compound, symmetry, theory, mean Bader basin volume (Cd) [Å³], mean Bader basin volume (As) [Å³], mean Bader basin volume (I) [Å³]
monoclinic Cd₃AsI₃, "Pm, #6", r2SCAN+rVV10, 24.1, 33.2, 49.8